Simulation summary

[HSE06 on r²SCAN geometries] amorphous 2:1:3 indium-gallium-zinc oxide, O atom (bonded to 1 In, 1 Ga and 2 Zn; 2.80 Å from the defect) at interstitial H (charge -1; as H on metal; nearest metals Zn at 1.6 Å, Zn at 1.9 Å, Zn at 2.8 Å, Zn at 3.0 Å and In at 3.1 Å) (remark: such values missed their lab check; a learned potential made the glass; the structure isn't a minimum in HSE06; usually not the lowest form at this charge; the sign means little, as η is near 1): NQCC C_Q for ¹⁷O = -2.81 MHz
[DFT (LDA)] polar Pca2₁ phase of HfO2 with 9.38 cat.% Mg and compensating vacancies on 4.69% of O sites, 0 GPa, Hf29Mg3O61 quasirandom supercell, single configuration, single domain, 1-axis on the long axis, 3-axis on the polarization vector as defined from cubic fluorite (remark: not checked against measurements; functionals disagree widely): piezoelectric constant e33 = -1.23 C/m2
[transition-state theory on HSE06-D3(BJ)//r²SCAN+rVV10] a-SiO2 slab with 4.1 surface OH per nm², (cyclopentadienyl)tris(dimethylamido)hafnium adsorbed on a full inhibitor layer of butanoic acid (bound by nPrCOOH + OH* → C4H7O2* + H2O; 3.4 per nm²), 1.45 nm² surface unit cell, gas-phase pressure of 10 Pa (remark: not checked against measurements; one patch of a glass that a learned potential made; the slab has a lower form; with estimated vibrations): log10 θeq of the intact molecule at 250 °C, neglecting reactions = -7.5
[HSE06 on r²SCAN geometries] amorphous indium gallium oxide with an atomic In:Ga ratio of 1:2, O atom (neighbours Ga at 1.84 Å (which has 3 O), Ga at 1.88 Å (4 O), Ga at 2.01 Å (5 O); 3.0 Å from the defect) at an O vacancy (charge +1; the missing O was bonded to 3 Ga; nearest metals Ga at 2.0 Å, Ga at 2.1 Å, Ga at 2.4 Å, Ga at 2.8 Å and Ga at 3.3 Å) (remark: a learned potential made the glass; this form is never the stable one in HSE06): s-orbital spin population in the atom's PAW sphere = 0.005 electrons, p component of the local spin magnetization in the PAW sphere = 0.038 electrons
[HSE06 ΔSCF on r²SCAN+rVV10 geometries] amorphous Al2O3 with 7.2 OH per nm², Cl atom (no bond to the surface; accepting 4 H bonds from O) of reacted SiMe2Cl2 (split into C2H6ClSi (on O) and Cl (with no bond to the surface)), coverage 0.90 per nm² (remark: its lab check passed, but had no case like this; one small patch, and a learned potential made the glass; the surface is metastable, as it has a lower form; other products may be lower): Cl 2p3/2 core-electron binding energy (CEBE) from the adsorbate-free substrate's vacuum level on a scale anchored to one measured line = 202.97 eV
[DFT (r2SCAN)] Al2Au (space group Fm-3m, cubic), cubic fluorite, shear plane (001), shear direction [100], all other σij = 0 (remark: the structure may change to another form before the highest stress): strain normal to the shear plane at 26.2% shear strain = -6.7 %, strain normal to the shear plane at 28% shear strain = -7.0 %
[RPBE//rev-vdW-DF2] MoCp adsorbed on Mo(110) precovered with 10.7 O per nm², supercell area of 1.12 nm² (remark: the same calculation in rev-vdW-DF2 missed its lab check on clean surfaces; the layer has a lower arrangement that the search missed; it binds differently on the clean surface): adsorption energy penalty vs. the clean surface (positive = weaker binding) = -0.16 eV
[RPBE on r²SCAN+rVV10 geometries] one Ti atom on free-standing graphene with a divacancy whose 4 rim atoms are replaced by O (remark: the same calculation in r2SCAN+rVV10 missed its lab check; a lower state that displaces an atom of the sheet isn't counted): Eb at the lowest-energy site, relative to the free atom (positive = bound) = 3.80 eV, energy at the most stable site relative to an adatom on the pristine sheet = -2.67 eV
[r²SCAN-D4//ωB97X-D3(BJ)] the gas-phase addition MoO2Cl2 + CH3OH → MoO(CH3O)(OH)Cl2 (remark: not checked against measurements): enthalpy of activation at 298 K (singlet pathway, from separated reactants) = 43.4 kJ/mol
[HISS] interstitial H near the interface of amorphous Al2O3 on β-Ga2O3(-201), depth of 5.3 Å in amorphous Al2O3 from interface 1, 1 O neighbor(s) in charge state +1, 2 Al neighbor(s) in charge state -1 (remark: one site in one model; the same calculation in HSE06 missed its lab check): defect effective U parameter centered on charge state 0 = -4.12 eV
[r²SCAN-D4//ωB97X-D3(BJ)] fragmentation of an isolated WF4(OH) molecule into WF4⁻ and OH upon electron attachment (remark: not checked against measurements): thermochemical threshold at 0 K = 2.21 eV
[r²SCAN + T-matrix and Boltzmann transport] zinc-blende Ge0.5Si0.5, Pt_Si defect, modeled as ordered, uncharged defects at 1E20/cm³ (remark: this method missed its lab check; rough, as its electronic state depends on the k-points; the real, disordered material conducts heat much less well; rough, as an atom is too loosely held to be harmonic): ⟨τph-def⁻¹⟩ at 0.5 THz (mass difference only) = 0.055 ns⁻¹, ⟨τph-def⁻¹⟩ at 1 THz (mass difference only) = 1.2 ns⁻¹, ⟨τph-def⁻¹⟩ at 1.5 THz (mass difference only) = 13 ns⁻¹, ⟨τph-def⁻¹⟩ at 2 THz (mass difference only) = 180 ns⁻¹, ⟨τph-def⁻¹⟩ at 3 THz (mass difference only) = 55 ns⁻¹, ⟨τph-def⁻¹⟩ at 4 THz (mass difference only) = 38 ns⁻¹
[hybrid DFT (HSE06)] L12 NbRu3, r²SCAN geometry: ρλ at constant λ = 4.91 ×10⁻¹⁶ Ω m²
[HISS] hydrogen interstitial (H_i) in a-In-Ga-Zn-O with In:Ga:Zn = 5:1:6 (remark: a learned potential made the glass; not checked against measurements): standard deviation among sites of the lowest single-hop oxygen-to-oxygen proton hopping barrier, charge state +1 = 0.29 eV
[r²SCAN + transition-state theory] hydrogen interstitial (H_i) in a-In-Ga-Zn-O with In:Ga:Zn = 1:1:4, realization no. 4 of the 156-atom cell (remark: a learned potential made the glass; the activation energy is too high, to judge by measurements): activation energy of the defect diffusion coefficient, charge +1, 100–400 °C = 0.84 eV, log D0 (base 10, D0 in cm²/s) from the Arrhenius relation D = D0 exp(-Ea/kT), q = +1, 100 to 400 °C = -2.2
[optB88-vdW//r²SCAN+rVV10] a-WO3 surface (4.1 OH nm⁻²) representing the native oxide of tungsten, reaction OH* + AcOH → OAc* + H2O (AcOH = acetic acid), surface cell area 1.46 nm² (remark: not checked against measurements; one patch of a glass that a learned potential made): reaction energy including product desorption, relative to the separated reactants = -0.26 eV